Calculated properties

According to r²SCAN+rVV10, half-Heusler MgPtSb [F-43m] has a shear modulus of 40 GPa and a Young's modulus of 108 GPa.
According to r²SCAN, tetragonal TbPt7Ge2 [I4/mmm] has a shear modulus of 63 GPa and a Young's modulus of 170 GPa.
At the r²SCAN+rVV10 level, La2O2Te [I4/mmm] shows a shear modulus of 38 GPa and a Young's modulus of 99 GPa.
According to r²SCAN, YSc2Si4 [Cmcm] has a shear modulus of 63 GPa and a Young's modulus of 154 GPa.
According to r²SCAN, rhombohedral Na2CuAl2 [R-3m] has a shear modulus of 15 GPa and a Young's modulus of 36 GPa.
At the r²SCAN level, BaSc2Si3O10 [P21/m] shows a shear modulus of 58 GPa and a Young's modulus of 150 GPa.
At the r²SCAN level, monoclinic Sr2GeO4 [P21/c] shows a shear modulus of 43 GPa and a Young's modulus of 111 GPa.
At the r²SCAN level, cubic MnFeCo2 [Fm-3m] shows a shear modulus of 125 GPa and a Young's modulus of 310 GPa.
According to r²SCAN+rVV10, tetragonal Mn2CoB2 [P4/mbm] has a shear modulus of 164 GPa and a Young's modulus of 397 GPa.
At the r²SCAN level, tetragonal Al2SiS [I-42d] shows a shear modulus of 39 GPa and a Young's modulus of 99 GPa.
At the r²SCAN+rVV10 level, monoclinic TlHP2O7 [P21/c] shows a shear modulus of 18 GPa and a Young's modulus of 45 GPa.
According to LDA, Y31RhAg32 [Im-3m] has a shear modulus of 26 GPa and a Young's modulus of 70 GPa.
According to r²SCAN+rVV10, monoclinic Ca2CdSe3 [Cc] has a shear modulus of 6 GPa and a Young's modulus of 17 GPa.
According to r²SCAN, NaGaSiO4 [P63] has a shear modulus of 35 GPa and a Young's modulus of 87 GPa.
According to r²SCAN+rVV10, Eu7Er8TaTe16 [R-3m] has a shear modulus of 31 GPa and a Young's modulus of 79 GPa.
At the r²SCAN level, Lu4AlN3 [P63/mmc] shows a shear modulus of 102 GPa and a Young's modulus of 244 GPa.
According to r²SCAN, hexagonal Li2Ni12P7 [P-6] has a shear modulus of 51 GPa and a Young's modulus of 140 GPa.
At the r²SCAN+U+rVV10 level, MnSn2I6 [C2/m] shows a shear modulus of 11 GPa and a Young's modulus of 27 GPa.
According to r²SCAN+rVV10, tetragonal ordered Mg0.5Hg0.25Cd0.25Se [I-4] has a shear modulus of 15 GPa and a Young's modulus of 42 GPa.
According to r²SCAN+rVV10, orthorhombic Ag3ZnAl2 [Pmmn] has a shear modulus of 44 GPa and a Young's modulus of 116 GPa.
At the r²SCAN level, cubic LiPdTe [F-43m] shows a shear modulus of 18 GPa and a Young's modulus of 50 GPa.
According to r²SCAN, hexagonal ScF3 [P6/mmm] has a shear modulus of 37 GPa and a Young's modulus of 94 GPa.
At the r²SCAN level, orthorhombic Y3ReC3 [Cmcm] shows a shear modulus of 73 GPa and a Young's modulus of 185 GPa.
According to r²SCAN, orthorhombic Mn5Ga2Si [Cmcm] has a shear modulus of 70 GPa and a Young's modulus of 169 GPa.